Crystal	Space group	Case	Functional	Remark	Surface energy [J/m²]
Hf4ZrC2N3	I4mm	(110) surface, 4.6 Å film	HSE06 hybrid DFT	doubtful: it includes the strain energy of another functional's geometry	1.78
Zr4Sn2CN	P-3m1	(11-20) surface, 5.0 Å film	DFT (PBEsol)	-	1.90
Sr2SnS3	C2/c	(001) surface, 11.9 Å film	HSEsol	doubtful: it includes the strain energy of another functional's geometry	0.45
RuNbZrC (11$\bar{2}$0) surface	P$\bar{6}$m2, no. 187	film thickness 6.2 Å	DFT (PBEsol)	-	2.39